DFT results

tetragonal BaNiSnGe2 in I4mm, Pt_Ni, 1/5 substitution by HSE06 => density of states within about 0.4 eV of the Fermi level 0.317 states/eV per atom
hexagonal Ag5Cu2Al7 in P-6m2 by PBEsol+D3(BJ) => density of states within about 0.4 eV of the Fermi level 0.266 states/eV per atom
tetragonal YRu2Zn2C in P4/mmm by OFR2 => density of states within about 0.4 eV of the Fermi level 0.474 states/eV per atom
monoclinic FeCoNiB3 in Cm, neutral V_Ni (site 2 of 2), periodic cell with 36 atoms by PBEsol => density of states within about 0.4 eV of the Fermi level 0.485 states/eV per atom, spin polarisation near the Fermi level -2.43 %, net spin moment of the cell 3.09 μB, largest spin moment on one atom 0.716 μB
Ba2AgZn4Ge3 in P-4m2, neutral Ag vacancy, 40-atom cell by optB86b-vdW => density of states within about 0.4 eV of the Fermi level 0.324 states/eV per atom
Mg6CuGa in Amm2 by LDA => density of states within about 0.4 eV of the Fermi level 0.328 states/eV per atom
tetragonal Ba2WAlO6 in I4/mmm, neutral O_i, periodic cell with 30 atoms by HSE06 => density of states within about 0.4 eV of the Fermi level 0.123 states/eV per atom
C15 TaCo2 in Fd-3m by HSEsol (remark: doubtful: the run may have ended in a false, metastable or unconverged electronic or spin state) => density of states within about 0.4 eV of the Fermi level 0.654 states/eV per atom, spin polarisation near the Fermi level -20.95 %, largest spin moment on one atom 2.238 μB
orthorhombic SrCo2Ga3 in Cmcm by r²SCAN => density of states within about 0.4 eV of the Fermi level 0.691 states/eV per atom
monoclinic ZrTi2Al5 in C2/m, neutral Al_Ti, periodic cell with 32 atoms by r²SCAN => density of states within about 0.4 eV of the Fermi level 0.437 states/eV per atom
Ba2InTe4 in P21/m by r²SCAN (remark: doubtful) => density of states within about 0.4 eV of the Fermi level 0.025 states/eV per atom
orthorhombic Fe4Co3NiPt4 in Imm2 by r²SCAN => density of states within about 0.4 eV of the Fermi level 0.474 states/eV per atom, spin polarisation near the Fermi level -43.72 %, largest spin moment on one atom 3.183 μB, energy of mixing from FeCoPt and FeNiPt in the P63/mmc structure 1.523 meV/atom
hexagonal MgAg6Al in P-6m2 by HSE06 (remark: doubtful) => density of states within about 0.4 eV of the Fermi level 0.261 states/eV per atom
orthorhombic Y4C5 in Pbam, Zr_Y (5-fold site), 1/16 substitution by r2SCAN+SOC (remark: doubtful: the cells may differ in a second way, such as a distortion that only some of them made, so their differences needn't come from the stated change) => density of states within about 0.4 eV of the Fermi level 0.289 states/eV per atom
tetragonal TaMoN in P4/nmm, Li_Mo, x_Li = 12.5% by r2SCAN+SOC => density of states within about 0.4 eV of the Fermi level 0.330 states/eV per atom
PdPt2CoNi in P4mm by r²SCAN => density of states within about 0.4 eV of the Fermi level 0.964 states/eV per atom, spin polarisation near the Fermi level -56.23 %, largest spin moment on one atom 2.148 μB
tetragonal EuRu2P2 in I4/mmm, neutral P_Ru, periodic cell with 25 atoms by PBEsol => density of states within about 0.4 eV of the Fermi level 1.300 states/eV per atom, spin polarisation near the Fermi level 69.01 %, net spin moment of the cell 33.71 μB, largest spin moment on one atom 6.648 μB
CaIrSn3 in I4mm, neutral H interstitial, 25-atom cell by HSEsol => density of states within about 0.4 eV of the Fermi level 0.286 states/eV per atom
MgAg3Zn3 in P63/m by r²SCAN => density of states within about 0.4 eV of the Fermi level 0.248 states/eV per atom
4H(a)-TaSe2 by mBEEF => density of states within about 0.4 eV of the Fermi level 0.642 states/eV per atom
orthorhombic Nb2MoWSe8 in Pmm2 by optB88-vdW => density of states within about 0.4 eV of the Fermi level 0.583 states/eV per atom, energy of mixing from NbMoSe4 and NbWSe4 in the Pmma structure 0.018 meV/atom
orthorhombic Sr2Au3Al in Pmm2 by HSE12s => density of states within about 0.4 eV of the Fermi level 0.480 states/eV per atom
hexagonal WC by BEEF-vdW => density of states within about 0.4 eV of the Fermi level 0.162 states/eV per atom
C11b Cr2Al in I4/mmm, Ta substituting for Cr, 1 in 18 by PBEsol => density of states within about 0.4 eV of the Fermi level 0.784 states/eV per atom
tetragonal SrCa3Ag4 in P4/mmm by HSE06 => density of states within about 0.4 eV of the Fermi level 0.517 states/eV per atom
triclinic Ir4Pt4Cu3Ni3 in P1 by PBEsol => density of states within about 0.4 eV of the Fermi level 1.251 states/eV per atom, energy of mixing from Ir2Pt2Cu3 and Ir2Pt2Ni3 in the C2/m structure 7.354 meV/atom
orthorhombic La2Pd3AgP4 in C222, Au_Pd (4-fold site), 1/9 substitution by PBEsol => density of states within about 0.4 eV of the Fermi level 0.329 states/eV per atom
tetragonal Zr2Pt3PdSi4 in P-4m2, neutral V_Pd, periodic cell with 40 atoms by PBEsol => density of states within about 0.4 eV of the Fermi level 0.367 states/eV per atom
Cu2GeTe3 in Cm by r2SCAN+SOC => density of states within about 0.4 eV of the Fermi level 0.192 states/eV per atom
cubic Co3Sn7 in Im-3m, Sb_Sn (7-fold site), 1/28 substitution by HSE06 => density of states within about 0.4 eV of the Fermi level 0.297 states/eV per atom
tetragonal TiPt5P in P4/mmm, neutral Ti_P, periodic cell with 28 atoms by r2SCAN+D3(BJ)-ATM => density of states within about 0.4 eV of the Fermi level 0.521 states/eV per atom
hexagonal SrCo3B2 in P6/mmm, neutral V_B, periodic cell with 36 atoms by r²SCAN => density of states within about 0.4 eV of the Fermi level 0.486 states/eV per atom